[transition-state theory on HSE06-D3(BJ)//r2SCAN+rVV10 with a ωB97M-V cluster correction] otherwise H-covered Si0.5Ge0.5(001)-2×1, strained to the lattice of Si (−2.0%), reaction SiH2Cl2(g) → SiH2Cl* + Cl* (dissociative adsorption; SiH2Cl goes to the Ge atom and Cl to the Si atom) at the two atoms of one dimer (bare Si and bare Ge), 2.36 nm² cell (remark: r2SCAN+rVV10 missed its lab check on barriers; a barrierless path may exist; one random arrangement of the alloy): log10 of the surface reaction rate constant in s⁻¹, starting from the adsorbed state, at 800 °C = 10.4, log10 of the surface reaction rate constant in s⁻¹, starting from the adsorbed state, at 1000 °C = 10.6